Computed values

[MACE-MPA-0 (machine-learned potential)] Hf5 In1 in P-62m, (10-10) facet, 14.1 Å thick film: surface energy = 2.0 J/m²
[r²SCAN+D3(BJ)] Ir1 Si1 Ta1 in Pnma, (0 0 1) facet, 3.6 Å thick film: surface energy = 3.2 J/m²